Calculated properties

amorphous SiO2 slab terminated with OH at an areal density of 4.1 nm⁻², etch step (*O)3SiF + H2O(g) + H2O(g) → (*O)2SiF(OH) + *OH + H2O(g) (H2O breaking the Si-O back bond, with a second H2O as the proton's relay), Si site with initial bond lengths Si-F 1.58 Å and Si-O 1.60, 1.61, 1.63 Å, breaking the 1.61 Å bond, 1.45 nm² cell
functional: RPBE//r2SCAN+rVV10
remark: not checked against measurements; one patch of a glass that a learned potential made; one site of one small amorphous model; the reference surface relaxed to a lower form; the surface is metastable, as it has a lower form
co-adsorption energy of both molecules before reaction (negative if bound): -0.44 eV

H/Si(100)-(2×1) with H-Si-Si-H dimers, etch step (*Si)2(*SiH)SiF + HF(g) + H2O(g) → (*Si)2SiF2 + *SiH2 + H2O(g) (HF breaking the Si-Si dimer bond, with H2O as the proton's relay; biaxially strained by +2%), in-plane cell area of 1.23 nm²
functional: RPBE//r2SCAN+rVV10
remark: not checked against measurements
co-adsorption energy of both molecules before reaction (negative if bound): -0.30 eV
reaction energy (from the separated reactants to the separated products): -1.07 eV
reaction energy (from the separated reactants to the adsorbed products, before desorption): -1.00 eV
desorption energy of the gaseous product: -0.07 eV

Ge(111), with one H on each top Ge atom, etch step (*Ge)3GeH + HF(g) + H2O(g) → (*Ge)3GeF + H2(g) + H2O(g) (HF replacing H, with H2O as the proton's relay), 1.25 nm² cell
functional: HSE06-D3(BJ)//r2SCAN+rVV10 with a ωB97M-V cluster correction
remark: not checked against measurements
co-adsorption energy of both molecules before reaction (negative if bound): -0.61 eV
reaction energy (from the separated reactants to the separated products): -0.31 eV
reaction energy (from the separated reactants to the adsorbed products, before desorption): -0.66 eV
desorption energy of both gaseous products: 0.35 eV